Calculated properties

| Formula | Space group | Case | Method | Remark | Result | measured |
|---|---|---|---|---|---|---|
| Ba2AgO2F | R-3m | - | DFT-PBEsol | doubtful | hole conductivity effective mass (directional harmonic mean) 2.794 mₑ | - |
| MnPd2Cu | Fm-3m | - | DFT-PBEsol | - | average volume per atom 14 A^3/atom | - |
| Nb3Mo4 | R3m | - | MACE-MPA-0 (machine-learned potential) | - | bulk modulus 268 GPa | - |
| SrBaAsI | R3m | using the BaSrSbI cell parameters | HISS | - | theoretical bandgap energy 2.4 eV | - |
| AgPdSrBa | Amm2 | (001) plane strained biaxially by +1% | MS1 | - | average DOS within approximately ±0.2 eV of the Fermi level 0.519 states/eV per atom; average vF 4.816 10⁵ m/s; E(ε) − E(0) 0.871 meV per atom; mean in-plane normal stress in the tension-positive convention 0.475 GPa | - |
| FeSc₅Se₆ | P-31m | - | DFT-PBEsol | not the ground state | ρ 5.422 g cm⁻³; average distance from each atom to its closest neighbor 2.657 Å; unit cell dimension a 6.393 Å; cell parameter along the c axis 6.527 Å; average distance from the Se site to its 6 nearest neighbors 2.684 Å | - |
| TaLiNa₂S₄ | P-42m | -2% uniaxial strain parallel to [100] | DFT-HSE06 | - | theoretical lowest direct bandgap 4.309 eV; E(ε) − E(0) 1.195 meV per atom; uniaxial stress (+ tensile, − compressive) -0.534 GPa | - |
| HgMgO₂ | R-3m | +2.4% strain along the [0001] axis, no transverse cell relaxation | DD-RSH-CAM | - | theoretical lowest direct bandgap 4.307 eV | - |
| BiIn₂Sb₃Te₂ | P1 | - | PET-OMat-S (machine-learned potential) | - | bulk modulus 20 GPa | - |
| AsFCl2 | Cm | at 4.5 GPa | r2SCAN+D3(BJ) | - | theoretical bandgap energy 3.3 eV | - |
| NiRh₂ScB | P4/mmm | (110) plane strained biaxially by +1.5% | DFT-PBEsol | without LO-TO splitting | top zone-centre optical mode 593 cm-1 | - |
| Ta2AlC MAX phase | P63/mmc | -1.2% biaxial strain in the (10-10) plane | SCAN+rVV10 | - | average volume per atom 14 A^3/atom | - |
| lithium rubidium sulfate (RbLiSO₄) | F-43m | - | DFT-HSE06 | - | formation energy from the elements -2.0 eV atom⁻¹ | - |
| GaTiSr₂N | P4/mmm | - | SevenNet-l3i5 (machine-learned potential) | - | average volume per atom 24 A^3/atom | - |
| tetradymite-type Bi₂Te₂Se | - | under +3.6% shear between [11-20] and [1-100] | HLE17 | - | theoretical lowest direct bandgap 0.692 eV | Bi2Te2Se (R-3m): band gap = 0.3 eV (n-type) |
| RuNb₂ | P-3m1 | P = 8 GPa | DFT-HSE06 | - | lowest optical-branch frequency at the BZ center (negative for an imaginary mode) 191.5 cm-1 | - |